First-principles data

With HSE06, as a correction to r²SCAN+rVV10, we obtain for the Sr2Bi2Te5 (0001) surface [P-3m1, No. 164] (against: Si) an ionisation energy by HSE06 of 5.40 eV and an electron affinity by HSE06 of 4.40 eV.

With HSE06, we obtain for BiOS [I4/mmm, No. 139] a computed least direct gap of 1.77 eV and a computed band gap with spin-orbit coupling of 0.94 eV.

Calculations on the Lu3Cu3Ga8 (0 0 1) surface [Immm, No. 71] with r²SCAN yield an adsorption energy of H by r2SCAN of -0.293 eV, an adsorption energy of CO by r2SCAN of -1.62 eV and an adsorption energy of H less that of CO by r2SCAN of 1.33 eV.

Calculations on YZr2N3 [I4/mmm, No. 139] with PBEsol yield a computed band gap of 0.00 eV.

Calculations on the Ta5P6 (11-24) surface [P6_3/mcm, No. 193] with r²SCAN yield a surface energy of 1.13 J/m2.

Calculations on AuSb2As [P4mm, No. 99] with r²SCAN yield a density of 9.02 g/cm³, an energy above competing phases of 59 meV/atom, a cohesive energy of 2.83 eV/atom and a states at Fermi level of 0.35 per eV per atom.

With the study of doping limits (r²SCAN, against HSE06's band edges), we obtain for kesterite-type copper magnesium tin selenide a n-type doping limit below the conduction-band bottom of 0.263 eV and a p-type doping limit above the valence-band top of 0.24 eV.

Calculations on ScGeSe3 [R-3, No. 148] with r²SCAN yield an electronic permittivity by r2SCAN of 7.88.

With r²SCAN, we obtain for the Vac_{N}^0 defect in TiTaN2 [P4/mmm, No. 123] a change of the net moment by a vacancy of 0.00 μB.

With HSE06, we obtain for CaAg2SiS4 [I222, No. 23] a computed least direct gap of 2.13 eV, a computed band gap with spin-orbit coupling of 1.45 eV, a density of 3.98 g/cm³ and an energy above competing phases of 35 meV/atom.

Calculations on CaSmAlO4 [I4mm, No. 107] with HSE06 yield a formation energy of -3.30 eV/atom.

With r²SCAN, we obtain for Gd3YO6 [Ia-3, No. 206] a volume of 15.5 Å³/atom.